DFT results

Pb2SrTl2Se4 (No. 12) by DFT-r2SCAN -> mean distance from the Tl site to its 14 nearest neighbours 3.869 Å